Computed values

Calculations on TaSi<sub>2</sub> on InGaP<sub>2</sub>(001) with r²SCAN with HSE06 band edges (remark: this method failed a lab check: a barrier's change between two contacts on one III–V crystal; this method failed a lab check: a barrier's change between two nitrides or other such compounds on Si or Ge) yield an electron barrier of 0.858 eV and a hole barrier of 0.875 eV.